Crystal  Space group  System  Functional  E$_{form}$ [eV atom⁻¹]
GeO$_{4}$Ti  P2$_{1}$/c, no. 14  -  r²SCAN  -2.6
Li$_{3}$NbO$_{4}$  I4/mmm, no. 139  -  r²SCAN  -2.6
Hg2Cd2S3Te  P4mm  -  GGA-PBEsol  -0.2
Cd2Hg3S3Se2  Imm2  -  GGA-PBEsol  -0.3
TiMo3S2Se6  P3m1  -  r²SCAN+rVV10  -0.9
Ag$_{2}$CdGeSeTe$_{3}$  Aem2, no. 39  ordered Cm structure with 42% unlike-atom pairs  PET-OMat-S (machine-learned potential)  -0.2
AgCuSe$_{4}$Y$_{2}$  Pm, no. 6  -  GGA-PBEsol  -1.2
AlNp$_{2}$Rh$_{2}$  P4/mbm, no. 127  -  optPBE-vdW  -0.4